DFT results

According to HSE06, the DyNaSe2(11-20) surface (R-3m, #166) (4.1 Å thick) has a calculated E_gap of 3.53 eV.